First-principles data

SCAN predicts that a 2D sheet of monoclinic Sn2GeSe6 (C2/m) (thickness 1 layer) has a directional harmonic mean hole mass ⟨1/m_h*⟩⁻¹ of 0.378 m_e.